Simulation summary

| Crystal | Case | Theory | Remark | Result |
|---|---|---|---|---|
| surface step CH₃OH* + F* → CH₃O* + HF* on an Ir(211) slab carrying 12.8 preadsorbed F atoms per nm² | simulation cell of 1.09 nm² in the surface plane | rev-vdW-DF2 | not checked against measurements; the layer rearranges into a higher form than its reference, and a lower one may exist; an adsorbed state may be short-lived | reaction energy (each species adsorbed separately) 0.72 eV |
| bare Mo(110) | band of the symmetric Mo-O stretch of OH bonded to three Mo (one mode per cell) at the reacting site before the step OH* → O* + H* (earlier: OH is adsorbed alone), 1.1 nm² cell | DFT (PBEsol) | not checked against measurements | infrared intensity (per cell, field normal to the surface) 0.3 km/mol |
| Ru(0001), with a quarter layer of O in hcp hollows (2×2) | band of the bend of CH bonded to two C and Ru (mixed with the C-C stretch of CH bonded to two C and Ru; the 2nd highest in wavenumber of 7 such; 2 modes per cell) at the reacting site after the step RuCp2 → Ru(C5H5)* + C5H5*, lateral cell size 1.0 nm² | r2SCAN+rVV10 | such values missed their lab check in r2SCAN+rVV10; the product may have lower forms | harmonic wavenumber of the band's lowest mode 1377 cm-1; harmonic wavenumber of the band's highest mode 1395 cm-1 |
| Ca-substituted polar orthorhombic HfO₂ with Ca on 6.25% of cation sites and 3.12% of the O sites vacant to compensate it | εxx = εyy = -2% referred to the polar phase's (111) plane, this phase's own lowest-energy orientation, one SQS realization, Hf₃₀Ca₂O₆₂ | r2SCAN+rVV10 | - | mean Bader charge of Ca 1.57 e; mean Bader charge of Hf 2.72 e; mean Bader charge of O -1.36 e |